Simulation summary

When Cs3AsS4 (I-43m) is calculated with DFT-r2SCAN, the magnetic moment per atom is 0.00 Bohr magnetons per atom. We ran DFT-r2SCAN on franklinite (zinc ferrite) and found that its magnetic moment per atom is 0.00 Bohr magnetons per atom. When Li3Sr3Ni4N4 (Immm) is calculated with DFT-r2SCAN (remark: the magnetic order is undecided), the magnetic moment per atom is 0.04 Bohr magnetons per atom. We ran r2SCAN+U on orthoferrite TbFeO₃ (remark: 4f moments left out) and found that its magnetic moment per atom is 0.00 Bohr magnetons per atom. We ran DFT-r2SCAN on W₂B₃ (Imm2) and found that its magnetic moment per atom is 0.00 Bohr magnetons per atom. When β-bismuth oxide is calculated with DFT-r2SCAN, the magnetic moment per atom is 0.00 Bohr magnetons per atom. When Ca₂Sn₃O₈ (C2/m) is calculated with DFT-r2SCAN, the magnetic moment per atom is 0.00 Bohr magnetons per atom. We ran r2SCAN+rVV10 on digallium pentatelluride (I4/m) and found that its magnetic moment per atom is 0.00 Bohr magnetons per atom. When Ti₄SiN₃ (P6₃/mmc) is calculated with DFT-r2SCAN, the magnetic moment per atom is 0.00 Bohr magnetons per atom. We ran DFT-r2SCAN on GeSi₃ (P4̄m2) and found that its magnetic moment per atom is 0.00 Bohr magnetons per atom. When ScTi₅N₆ (C2/m) is calculated with DFT-r2SCAN, the magnetic moment per atom is 0.00 Bohr magnetons per atom. We ran DFT-r2SCAN on TiMoN₂ (Pnma) and found that its magnetic moment per atom is 0.00 Bohr magnetons per atom.